Simulation summary

amorphous InGaZnO4 (a-InGaZnO4), O atom (of a hydroxyl; neighbours Ga at 1.98 Å (which has 5 O), In at 2.20 Å (6 O), Zn at 2.30 Å (5 O); H at 0.969 Å; 0.97 Å from the defect) at interstitial H (charge +1; as a hydroxyl; nearest metals Zn at 2.5 Å, Ga at 2.5 Å, In at 2.6 Å, Zn at 2.6 Å and In at 2.9 Å), spectrum broadened by 1 eV, photon energies calibrated using the experimental ZnO peak | r2SCAN with half a core hole (remark: not checked against measurements; a learned potential made the glass; includes a lasting rearrangement of the glass) | O K-edge σ_abs at peak 1 of 2: 1.11 Mb | σ_abs at O K-edge peak 2 of 2: 1.16 Mb
amorphous mixed oxide of indium, gallium and zinc in the atomic proportions 1:3:6, O atom (neighbours Ga at 1.90 Å (which has 4 O), Zn at 1.99 Å (4 O), Zn at 2.05 Å (5 O), Zn at 2.21 Å (4 O)), undefected host, quenched structure no. 3, broadening width 1 eV, energies corrected to reproduce the experimental peak in ZnO | LAK with a full core hole on r2SCAN geometries (remark: not checked against measurements; a learned potential made the glass) | O K-edge σ_abs at peak 1 of 3: 1.36 Mb | σ_abs at O K-edge peak 2 of 3: 0.62 Mb | σ_abs at the 3rd of 3 O K-edge peaks: 0.52 Mb